Simulation summary

Calculations on a neutral P interstitial in Ga4Al4P5As3 (Pmm2) (32-atom cell, from the pure elements) with MACE-MPA-0+D3(BJ) (machine-learned potential) yield a formation energy of 2.55 eV.

With HSE06 hybrid DFT, we obtain for a neutral Ga-site vacancy (5-fold site) in Ga3Cu4AgY2 (P-4m2, #115) (30-atom cell, from the pure elements) (remark: doubtful: it includes the strain energy of another functional's geometry) a formation energy of 1.04 eV.

With vdW-DF-cx, we obtain for a neutral Cu-site vacancy in CuAsO4 (C2/c, #15) (36-atom cell, from the pure elements) (remark: doubtful: it includes the strain energy of another functional's geometry) a formation energy of 5.31 eV.

Calculations on a neutral In-site vacancy (next to 9 In) in In8Co (P31m, #157) (27-atom cell, In-rich) with r2SCAN+rVV10 yield a formation energy of 1.09 eV.